First-principles data

gaseous ZrCl3(NHMe), name: trichloro(methylamido)zirconium
functional: PBE0-D3(BJ)//ωB97X-D3(BJ)
remark: not checked against measurements
ionization energy without geometry relaxation: 9.55 eV
adiabatic ionization energy: 8.88 eV
EA (vertical): 0.53 eV
adiabatic EA: 0.99 eV
VDE of the anion: 1.57 eV

gaseous Si(NCO)2, name: bis(isocyanato)silicon
functional: B2GP-PLYP-D3(BJ)//ωB97X-D3(BJ)
remark: not checked against measurements
ionization energy without geometry relaxation: 9.55 eV
adiabatic ionization energy: 9.03 eV
EA (vertical): 0.93 eV
adiabatic EA: 1.23 eV
VDE of the anion: 1.47 eV

gaseous TiHCl, name: chlorohydridotitanium
functional: B2GP-PLYP-D3(BJ)//ωB97X-D3(BJ)
remark: not checked against measurements
ionization energy without geometry relaxation: 8.11 eV
adiabatic ionization energy: 7.82 eV
EA (vertical): 0.66 eV

gaseous WHF4, name: tetrafluorohydridotungsten
functional: B2GP-PLYP-D3(BJ)//ωB97X-D3(BJ)
remark: not checked against measurements
ionization energy without geometry relaxation: 9.46 eV
adiabatic ionization energy: 8.90 eV
EA (vertical): 1.54 eV
adiabatic EA: 2.29 eV
VDE of the anion: 2.84 eV

gaseous TaI2, name: tantalum diiodide
functional: ωB97M-V//ωB97X-D3(BJ)
remark: not checked against measurements; a ground state's spin is unsure
ionization energy without geometry relaxation: 7.62 eV
adiabatic ionization energy: 7.39 eV
adiabatic EA: 2.05 eV

gaseous OEt, name: ethoxyl radical
functional: ωB97M-V//ωB97X-D3(BJ)
remark: not checked against measurements; a structure keeps a stray imaginary mode
ionization energy without geometry relaxation: 10.34 eV
adiabatic ionization potential with rearrangement of the cation: 6.28 eV
EA (vertical): 1.40 eV

gaseous BCl3(NMe3), name: trichloro(trimethylamine)boron
functional: ωB97M-V//ωB97X-D3(BJ)
remark: not checked against measurements
ionization energy without geometry relaxation: 10.14 eV
adiabatic IE to a weakly bound cationic complex of fragments: 8.80 eV

gaseous Si(nBu)F3, name: butyltrifluorosilane
functional: PBE0-D3(BJ)//ωB97X-D3(BJ)
remark: not checked against measurements
ionization energy without geometry relaxation: 11.06 eV
adiabatic ionization energy: 10.08 eV

gaseous InMe3(PH3), name: trimethyl(phosphine)indium
functional: B2GP-PLYP-D3(BJ)//ωB97X-D3(BJ)
remark: not checked against measurements
ionization energy without geometry relaxation: 8.47 eV
adiabatic ionization energy: 7.49 eV
AEA to a weakly bound anionic complex of fragments: -0.05 eV
vertical photodetachment energy of the anion (loosely associated fragments): 0.98 eV

gaseous LuF, name: lutetium monofluoride
functional: B2GP-PLYP-D3(BJ)//ωB97X-D3(BJ)
remark: not checked against measurements
ionization energy without geometry relaxation: 7.10 eV
adiabatic ionization energy: 7.08 eV

gaseous AlMe(NH2)2, name: diamido(methyl)aluminium
functional: B2GP-PLYP-D3(BJ)//ωB97X-D3(BJ)
ionization energy without geometry relaxation: 9.17 eV

gaseous TiCl(NH3), name: amminechlorotitanium
functional: B2GP-PLYP-D3(BJ)//ωB97X-D3(BJ)
remark: not checked against measurements; a ground state's spin is unsure
ionization energy without geometry relaxation: 6.02 eV
adiabatic ionization energy: 5.79 eV
EA (vertical): 0.57 eV
adiabatic EA: 0.64 eV

gaseous SnMe3(NEt2), name: (diethylamido)trimethyltin
functional: r2SCAN-D4//ωB97X-D3(BJ)
remark: not checked against measurements
ionization energy without geometry relaxation: 7.14 eV
adiabatic ionization energy: 6.63 eV

gaseous HfCl(OMe)2, name: chlorodimethoxohafnium
functional: B2GP-PLYP-D3(BJ)//ωB97X-D3(BJ)
remark: not checked against measurements
ionization energy without geometry relaxation: 6.72 eV
adiabatic ionization energy: 6.46 eV
EA (vertical): 0.60 eV
adiabatic EA: 0.64 eV
VDE of the anion: 0.70 eV

gaseous AlMe(NH3), name: ammine(methyl)aluminium
functional: CCSD(T)//ωB97X-D3(BJ)
remark: not checked against measurements
ionization energy without geometry relaxation: 6.64 eV
adiabatic ionization energy: 6.35 eV

gaseous InH(NH2), name: amidohydridoindium
functional: B2GP-PLYP-D3(BJ)//ωB97X-D3(BJ)
remark: not checked against measurements
ionization energy without geometry relaxation: 7.75 eV
EA (vertical): 1.03 eV

gaseous ZrCpF3, name: (cyclopentadienyl)trifluorozirconium
functional: ωB97M-V//ωB97X-D3(BJ)
remark: not checked against measurements
ionization energy without geometry relaxation: 9.84 eV
adiabatic ionization energy: 9.24 eV
adiabatic EA: 0.19 eV
VDE of the anion: 1.08 eV

gaseous SnH3(tBu), name: (tert-butyl)trihydridotin
functional: r2SCAN-D4//ωB97X-D3(BJ)
remark: not checked against measurements
ionization energy without geometry relaxation: 8.90 eV
adiabatic ionization energy: 7.97 eV

gaseous GeOF, name: fluorooxogermanium
functional: PBE0-D3(BJ)//ωB97X-D3(BJ)
remark: not checked against measurements
ionization energy without geometry relaxation: 11.15 eV
adiabatic ionization energy: 10.37 eV
EA (vertical): 2.97 eV
adiabatic EA: 3.17 eV
VDE of the anion: 3.36 eV

gaseous TeOBr, name: bromooxotellurium
functional: PBE0-D3(BJ)//ωB97X-D3(BJ)
remark: not checked against measurements
ionization energy without geometry relaxation: 9.11 eV
adiabatic ionization energy: 9.07 eV
EA (vertical): 1.94 eV

gaseous SiF2(OMe), name: difluoro(methoxo)silicon
functional: CCSD(T)//ωB97X-D3(BJ)
remark: not checked against measurements
ionization energy without geometry relaxation: 9.37 eV
adiabatic ionization energy: 7.82 eV
EA (vertical): 1.18 eV
adiabatic EA: 2.04 eV
VDE of the anion: 2.96 eV

gaseous B(NH2), name: amidoboron
functional: ωB97M-V//ωB97X-D3(BJ)
ionization energy without geometry relaxation: 9.12 eV

gaseous GeMe2(NH2)2, name: diaminodimethylgermane
functional: CCSD(T)//ωB97X-D3(BJ)
remark: not checked against measurements
ionization energy without geometry relaxation: 8.93 eV
adiabatic ionization energy: 8.33 eV

gaseous CuCl(N2), name: chloro(dinitrogen)copper
functional: B2GP-PLYP-D3(BJ)//ωB97X-D3(BJ)
remark: not checked against measurements
ionization energy without geometry relaxation: 9.98 eV
adiabatic ionization energy: 9.96 eV
EA (vertical): -0.05 eV
adiabatic EA: 0.39 eV
VDE of the anion: 0.97 eV

gaseous AlH2(CF3), name: dihydrido(trifluoromethyl)aluminium
functional: B2GP-PLYP-D3(BJ)//ωB97X-D3(BJ)
ionization energy without geometry relaxation: 11.44 eV

gaseous GaCl3(CO), name: carbonyltrichlorogallium
functional: ωB97M-V//ωB97X-D3(BJ)
remark: not checked against measurements
ionization energy without geometry relaxation: 11.58 eV
adiabatic ionization energy: 10.81 eV
EA (vertical): 0.12 eV
adiabatic EA: 1.82 eV
VDE of the anion: 3.07 eV

gaseous PHMe2, name: dimethylphosphine
functional: ωB97M-V//ωB97X-D3(BJ)
ionization energy without geometry relaxation: 9.01 eV

gaseous AlMe(Me-amd), name: (N,N'-dimethylacetamidinato)(methyl)aluminium
functional: B2GP-PLYP-D3(BJ)//ωB97X-D3(BJ)
remark: not checked against measurements
ionization energy without geometry relaxation: 5.93 eV
adiabatic ionization energy: 4.86 eV
EA (vertical): -0.02 eV
adiabatic EA: 0.30 eV
VDE of the anion: 0.66 eV

gaseous SiF(OH), name: fluoro(hydroxo)silicon
functional: PBE0-D3(BJ)//ωB97X-D3(BJ)
remark: not checked against measurements
ionization energy without geometry relaxation: 10.37 eV
adiabatic ionization energy: 9.74 eV

gaseous BH(NMe3), name: hydrido(trimethylamine)boron
functional: B2GP-PLYP-D3(BJ)//ωB97X-D3(BJ)
remark: not checked against measurements; a ground state's spin is unsure
ionization energy without geometry relaxation: 5.95 eV
adiabatic ionization energy: 5.48 eV

gaseous SiMeEt, name: ethyl(methyl)silicon
functional: B2GP-PLYP-D3(BJ)//ωB97X-D3(BJ)
remark: not checked against measurements
ionization energy without geometry relaxation: 7.99 eV
adiabatic ionization energy: 7.53 eV
EA (vertical): 0.32 eV
VDE of the anion: 0.52 eV

gaseous allyl, name: allyl radical
functional: B2GP-PLYP-D3(BJ)//ωB97X-D3(BJ)
remark: not checked against measurements
ionization energy without geometry relaxation: 7.96 eV
EA (vertical): 0.33 eV
VDE of the anion: 0.46 eV